We ran r²SCAN+rVV10 on a supported Cu_4 cluster on W(110) with a half-monolayer (2×1) adlayer of O in 3-fold hollows (remark: this method missed its lab check; reactions weren't searched for, so a lower one may exist) and found that its energy of a form that breaks surface bonds, relative to the lowest intact form is -0.03 eV. When Ni_6/1T-HfS2 (monolayer) is calculated with r²SCAN+rVV10 (remark: this method missed its lab check; reactions weren't searched for, so a lower one may exist), the energy of a form that breaks surface bonds, relative to the lowest intact form is -0.70 eV. We ran r²SCAN+rVV10 on In_3/H:Si(100)-(2×1), each dimer atom singly H-capped (remark: this method missed its lab check; reactions weren't searched for, so a lower one may exist) and found that its energy of a form that breaks surface bonds, relative to the lowest intact form is -0.35 eV. We ran r²SCAN+rVV10 on a supported Mo_2 cluster on a single layer of MoS2 (remark: this method missed its lab check; reactions weren't searched for, so a lower one may exist) and found that its energy of a form that breaks surface bonds, relative to the lowest intact form is -2.84 eV. When Pd_2 on clean tetragonal W2N(001) (β-Mo2N structure) is calculated with DFT-PBEsol (remark: the surface is metastable, as it has a lower form; the same calculation in r2SCAN+rVV10 missed its lab check; reactions weren't searched for, so a lower one may exist), the energy of a form that breaks surface bonds, relative to the lowest intact form is -1.17 eV. We ran r²SCAN+rVV10 on Ta_3/hydroxylated α-Al2O3(0001) with 15.3 μ-OH per nm² (remark: this method missed its lab check; reactions weren't searched for, so a lower one may exist) and found that its energy of a form that breaks surface bonds, relative to the lowest intact form is -2.53 eV. We ran r²SCAN+rVV10 on a 4-atom Ir cluster on TiN(111), with a full layer of NH in the places of the next N (remark: an idealized termination; this method missed its lab check; reactions weren't searched for, so a lower one may exist) and found that its energy of a form that breaks surface bonds, relative to the lowest intact form is -0.63 eV. When a 3-atom Co cluster on monolayer 1T-PtSe2 is calculated with r²SCAN+rVV10 (remark: this method missed its lab check; reactions weren't searched for, so a lower one may exist), the energy of a form that breaks surface bonds, relative to the lowest intact form is -3.78 eV. We ran DFT-PBEsol on a 3-atom Pt cluster on bare β-Mo2N(001) (remark: the same calculation in r2SCAN+rVV10 missed its lab check; reactions weren't searched for, so a lower one may exist) and found that its energy of a form that breaks surface bonds, relative to the lowest intact form is -0.61 eV. When a supported Ti_5 cluster on a single layer of WSe2 is calculated with r²SCAN+rVV10 (remark: this method missed its lab check; reactions weren't searched for, so a lower one may exist), the energy of a form that breaks surface bonds, relative to the lowest intact form is -2.66 eV. We ran r²SCAN+rVV10 on a 4-atom Pd nanocluster on Ru(0001) with O occupying 25% of the hcp hollows in a (2×2) superstructure (remark: the slab's magnetism may be an artefact; this method missed its lab check; reactions weren't searched for, so a lower one may exist) and found that its energy of a form that breaks surface bonds, relative to the lowest intact form is -0.35 eV. We ran r²SCAN+rVV10 on a supported Ti_2 cluster on a single layer of WS2 (remark: this method missed its lab check; reactions weren't searched for, so a lower one may exist) and found that its energy of a form that breaks surface bonds, relative to the lowest intact form is -3.23 eV. When a 6-atom palladium nucleus on the clean monoclinic HfO2(-111) surface is calculated with r²SCAN+rVV10 (remark: this method missed its lab check; reactions weren't searched for, so a lower one may exist), the energy of a form that breaks surface bonds, relative to the lowest intact form is -0.19 eV. When a supported Ir_2 cluster on a single layer of MoTe2 is calculated with r²SCAN+rVV10 (remark: this method missed its lab check; reactions weren't searched for, so a lower one may exist), the energy of a form that breaks surface bonds, relative to the lowest intact form is -2.17 eV. When a 4-atom Al cluster on bare InP(110) is calculated with r²SCAN+rVV10 (remark: this method missed its lab check; reactions weren't searched for, so a lower one may exist), the energy of a form that breaks surface bonds, relative to the lowest intact form is -0.66 eV. When a 5-atom Pd cluster on Cu(100) is calculated with r²SCAN+rVV10 (remark: this method missed its lab check; reactions weren't searched for, so a lower one may exist), the energy of a form that breaks surface bonds, relative to the lowest intact form is -0.25 eV.